Formula	Functional	Remark	Bond dissociation energy D_0 [eV]
RuH2(PF3)2 → RuH(PF3)2 + H (gas phase)	PBE0-D3(BJ)//ωB97X-D3(BJ)	not checked against measurements	2.86
Ni–N2 bond cleavage in gas-phase Ni(N2)	r²SCAN-D4//ωB97X-D3(BJ)	not checked against measurements; an electronic state is unsure	0.89